First-principles data

Task: estimate the DFT-r2SCAN result for N in an interstitial position in ScZr$_2$Ni$_2$ intermetallic [#148].
Answer: binding energy of a single interstitial N atom 4.19 eV, partial atomic volume of a single added N atom -1.0 Å3 and net cell magnetic moment change ΔM for one added N atom 0.00 μ_B

Task: estimate the HSE06+D3 result for AgHg$_2$BSe$_4$ [#82].
Answer: calculated direct gap E$_g$^dir 0.77 eV, calculated band gap in the presence of spin-orbit coupling 0.66 eV, theoretical density 7.53 g cm⁻³ and energy relative to the most stable decomposition products 36 meV per atom

Q: What does DFT-r2SCAN give for the (12-32) surface of AcCu7In6O14 [R-3]?
A: The E$_{vac}$ − E$_{VBM}$ is 4.70 eV.

Q: What does DFT-r2SCAN give for the (10-11) face of Th$_2$Ni$_{11}$Zn$_6$ intermetallic [#166] (spin polarization neglected)?
A: The surface energy per unit area is 1.59 J/m2.

Q: What does DFT-r2SCAN give for Pt5Cu [I4/mmm]?
A: The K$_0$ is 255 GPa.

Q: What does HSE06+D3 give for the calcium tin sulfide CaSnS$_2$ [#11]?
A: The volume per atom is 22.6 Å^3/atom.

Task: estimate the BEEF-vdW result for Au$_2$InAl$_2$Sn intermetallic [#115].
Answer: theoretical density 8.39 g cm⁻³, energy relative to the most stable decomposition products 32 meV per atom and density of states at the Fermi level 0.30 per eV per atom

Task: estimate the DFT-r2SCAN result for the zinc niobium sulfide ZnNb$_4$S$_8$ [#186].
Answer: modulus of rigidity (G) 27 GPa and modulus of elasticity 69 GPa

Q: What does DFT-r2SCAN give for the (11-20) face of Pt$_2$Ga$_3$ intermetallic [#164]?
A: The work function φ is 4.87 eV.

Task: estimate the r²SCAN+U result for the copper titanium oxide CuTi$_2$O$_5$ [#12].
Answer: calculated E$_g$ 1.13 eV

Task: estimate the r²SCAN+rVV10 result for the strontium bismuth telluride Sr$_5$Bi$_2$Te$_2$ [#63].
Answer: modulus of rigidity (G) 15 GPa and modulus of elasticity 39 GPa

Task: estimate the DFT-r2SCAN result for the (110) face of Na$_{16}$W$_7$TeO$_{32}$ [#215].
Answer: surface energy per unit area 0.68 J/m2

Q: What does r²SCAN+rVV10 give for the cesium copper gold sulfide Cs$_2$Cu$_3$Au$_3$S$_4$ [#164]?
A: The calculated E$_g$ is 1.72 eV.

Q: What does DFT-r2SCAN give for the ruthenium oxide Ru$_2$O$_5$ [#15]?
A: The theoretical density is 6.33 g cm⁻³, the cohesion energy is 4.86 eV atom⁻¹ and the density of states at the Fermi level is 0.053 per eV per atom.

Task: estimate the r²SCAN+rVV10 result for the lithium rhodium zinc germanide LiRhZnGe [#216].
Answer: formation enthalpy -0.43 eV atom⁻¹

Q: What does r²SCAN+rVV10, against HSE06's band edges give for Ge on As's site in LiAl5As4Se2 [Pmc21]?
A: The dopant acceptor ionisation energy from the valence-band edge is 0.44 eV and the energy separation between the deepest defect level and the nearest band edge is 0.44 eV.